Computed values

At the DFT (PBEsol) level, Hf4NiPd7Zn4 (space group P-43m) shows a formation energy of -0.62 eV per atom.